DFT results

Formula & System & Functional & Remark & Result \\
\hline
Cl⁻ production by DEA to gas-phase HfCl₂(OH)₂ with HfCl(OH)₂ as the neutral fragment & - & CCSD(T)//ωB97X-D3(BJ) & not checked against measurements & thermochemical threshold energy at 0 K 1.77 eV \\
Sr₂TiO₄ member of the Ruddlesden-Popper homologous series & (001) film clamped to the lattice of LaNiO3, space group I4/mmm, the ideal Ruddlesden-Popper cell's axes a ≤ b, single domain at 0 K and fixed strain & r2SCAN+rVV10 with PBEsol's Born charges and ε∞ & this method missed its lab check & permittivity between fields of ±1 MV/cm (normal to the film) 21.6; polarization induced by 1 MV/cm (normal to the film) 1.82 μC/cm²; energy density stored at 1 MV/cm (normal to the film) 0.92 J/cm³ \\